First-principles data

compound & symmetry & case & method & lowest optical phonon at the zone centre (negative if imaginary) [cm⁻¹] \\
\hline
ZrSiC$_{2}$ & P3m1 & at 7.5 GPa & SOGGA11 & 169.8 \\